First-principles data

[GGA-PBEsol] Ni2CoV2Si4 (100) surface (space group I4mm), 3.8 Å thick: work function = 4.55 eV
[r²SCAN] AgCu3 (space group R-3m), (11-20) surface, 5.3 Å film: work function = 4.31 eV
[GGA-PBEsol] Cu2Ni7 (10-10) surface (space group P-62m), 5.9 Å thick: work function = 5.12 eV
[LDA] Co2Mn3 (001) surface (space group C2/c), 11.7 Å thick (remark: doubtful): work function = 4.30 eV
[GGA-PBEsol] TiHf2N2 (001) surface (space group C2/m), 11.3 Å thick: work function = 3.13 eV
[HSE03] Pt2Co (110) surface (space group I4/mmm), 3.8 Å thick: work function = 5.22 eV
[HISS] AgCaGe2, thin film exposing the (010) face, ≈8-Å-thick layer with the outermost Ag substituted by Au, indices in the ordered crystal's lattice basis: work function = 4.19 eV
[HSE06] AlOs, thin film exposing the (110) face, about 11 Å thick, with ruthenium in place of the outermost osmium: work function = 4.86 eV
[MS-B86bl] ordered Hf0.8Ti0.2N (110) surface (space group I4/m), 14.9 Å thick: work function = 2.48 eV
[GGA-PBEsol] RhPdZnGa (space group P4mm), (110) surface, 6.4 Å film: work function = 4.80 eV
[r²SCAN] NiMgN (110) surface (space group P4/mmm), 6.6 Å thick (remark: doubtful): work function = 4.09 eV
[r2SCAN+SOC] Al2AuZr2 (100) surface (space group P4/mbm), 19.7 Å thick: work function = 3.79 eV